When a (010)-oriented Ti₅Sn surface [Cmmm, no. 65] is calculated with RPBE, the O adsorption energy (RPBE) is -3.11 eV, the E_ads of CO (RPBE) is -3.15 eV and the RPBE adsorption energy difference ΔE_O − ΔE_CO is 0.04 eV.
When a (101̄4)-oriented Hf₂CN surface [R3̄m, no. 166] (slab: large) is calculated with RPBE, the O adsorption energy (RPBE) is 0.172 eV.
When a (001)-oriented Ca₂MgPd₂ surface [Immm, no. 71] is calculated with RPBE, the O adsorption energy (RPBE) is -0.92 eV, the C adsorption energy (RPBE) is 3.60 eV and the carbon adsorption energy minus oxygen adsorption energy calculated with the RPBE functional is 4.52 eV.
When half-Heusler MgPdSb [F-43m] is calculated with RPBE, the O adsorption energy (RPBE) is 0.32 eV, the E_ads of CO (RPBE) is -0.74 eV and the RPBE adsorption energy difference ΔE_O − ΔE_CO is 1.058 eV.
We ran RPBE on a (112̄0)-oriented iridium trioxide surface [R3̄c, no. 167] (remark: relaxed again to a volume 8% larger than its try's) and found that its O adsorption energy (RPBE) is 3.01 eV, its E_ads of OH (RPBE) is 1.30 eV and its RPBE adsorption energy difference ΔE_O − ΔE_OH is 1.71 eV.
When the (11-20) surface of Fe2Cu2Ga [R-3m] is calculated with RPBE, the O adsorption energy (RPBE) is 0.006 eV.
When the (013) surface of FeNi2 [Immm] (slab: large) is calculated with RPBE, the O adsorption energy (RPBE) is -0.088 eV.
We ran RPBE on the (111) surface of Pt3Al [Pm-3m] and found that its O adsorption energy (RPBE) is 0.84 eV, its E_ads of CO (RPBE) is -1.56 eV and its RPBE adsorption energy difference ΔE_O − ΔE_CO is 2.40 eV.
We ran RPBE on the (001) surface of Cu6PbSn [Pmm2] (remark: relaxed again to a volume 9% larger than its try's) and found that its O adsorption energy (RPBE) is 1.08 eV, its E_ads of CO (RPBE) is -0.38 eV and its RPBE adsorption energy difference ΔE_O − ΔE_CO is 1.47 eV.
We ran RPBE on a (101)-oriented YNiGe surface [Pnma, no. 62] and found that its O adsorption energy (RPBE) is -1.674 eV.
When a (001)-oriented Ag₄TeS₅ surface [I4/m, no. 87] is calculated with RPBE, the O adsorption energy (RPBE) is 1.509 eV, the E_ads of OOH (RPBE) is 4.04 eV and the RPBE adsorption energy difference ΔE_O − ΔE_OOH is -2.53 eV.
When a (111)-oriented NbWB₂ surface [Amm2, no. 38] is calculated with RPBE, the O adsorption energy (RPBE) is -1.07 eV.
We ran RPBE on the (010) surface of CuGeSiP3 [Cm] and found that its O adsorption energy (RPBE) is 0.22 eV, its E_ads of CO (RPBE) is -0.38 eV and its RPBE adsorption energy difference ΔE_O − ΔE_CO is 0.60 eV.
When a (101̄1)-oriented Y₂Mn₅Co₁₂ surface [R3̄m, no. 166] is calculated with RPBE, the O adsorption energy (RPBE) is -1.255 eV.
We ran RPBE on the (001) surface of Sr2Pt5Cu5 [Cmmm] (slab: large) and found that its O adsorption energy (RPBE) is 0.22 eV.
We ran RPBE on a (0001)-oriented Ta₅Ga₂C₃ surface [R3̄m, no. 166] (slab: large) and found that its O adsorption energy (RPBE) is -2.263 eV.
When the (114) surface of YCoAsO [P4/nmm] is calculated with RPBE, the O adsorption energy (RPBE) is -0.01 eV, the N adsorption energy (RPBE) is -0.09 eV and the nitrogen adsorption energy minus oxygen adsorption energy calculated with the RPBE functional is -0.079 eV.
When the (112) surface of TiFePt2 [I4/mmm] is calculated with RPBE, the O adsorption energy (RPBE) is -0.786 eV.
We ran RPBE on Ta₂Nb [P3̄m1, no. 164] and found that its O adsorption energy (RPBE) is -2.338 eV.
When a (0001)-oriented LaScGe₃ surface [P6₃/mmc, no. 194] is calculated with RPBE, the O adsorption energy (RPBE) is -1.716 eV.
When MgPd₂ [Pnma, no. 62] is calculated with RPBE, the O adsorption energy (RPBE) is 0.48 eV, the C adsorption energy (RPBE) is 2.64 eV and the carbon adsorption energy minus oxygen adsorption energy calculated with the RPBE functional is 2.164 eV.
When a (103)-oriented HfNb₂C₂ surface [Immm, no. 71] is calculated with RPBE, the O adsorption energy (RPBE) is -2.466 eV.
We ran RPBE on the (112) surface of Pd5HgSb [P4/mmm] and found that its O adsorption energy (RPBE) is 1.77 eV, its E_ads of CO (RPBE) is -1.50 eV and its RPBE adsorption energy difference ΔE_O − ΔE_CO is 3.267 eV.
We ran RPBE on a (211)-oriented Y₄As₃ surface [I4̄3d, no. 220] and found that its O adsorption energy (RPBE) is -3.192 eV.
We ran RPBE on the (110) surface of Co5Al4Si [P4/mmm] and found that its O adsorption energy (RPBE) is -0.42 eV, its C adsorption energy (RPBE) is 1.68 eV and its carbon adsorption energy minus oxygen adsorption energy calculated with the RPBE functional is 2.103 eV.
When a (110)-oriented inverse Heusler Fe₂CoGa surface (slab: large) is calculated with RPBE, the O adsorption energy (RPBE) is -0.407 eV.
When the (001) surface of stannite Cu2CdSiTe4 [I-42m] (slab: large) is calculated with RPBE, the O adsorption energy (RPBE) is 0.661 eV, the E_ads of OOH (RPBE) is 4.31 eV and the RPBE adsorption energy difference ΔE_O − ΔE_OOH is -3.65 eV.
When the (100) surface of Fe13Ga3 [Amm2] is calculated with RPBE, the O adsorption energy (RPBE) is -0.35 eV, the C adsorption energy (RPBE) is 1.76 eV and the carbon adsorption energy minus oxygen adsorption energy calculated with the RPBE functional is 2.109 eV.
When a (001)-oriented Pd₅AuTe surface [P4/mmm, no. 123] is calculated with RPBE, the O adsorption energy (RPBE) is 1.915 eV, the E_ads of OOH (RPBE) is 4.23 eV and the RPBE adsorption energy difference ΔE_O − ΔE_OOH is -2.31 eV.
We ran RPBE on the (312) surface of ZrFe5Si3 [Pnma] (slab: large) and found that its O adsorption energy (RPBE) is -1.597 eV.
When a (001)-oriented Hf₄C₃ surface [C2/c, no. 15] is calculated with RPBE, the O adsorption energy (RPBE) is -2.82 eV.
We ran RPBE on a (010)-oriented Sc₄Sb₃Se surface [Cmmm, no. 65] (slab: large) and found that its O adsorption energy (RPBE) is -0.89 eV.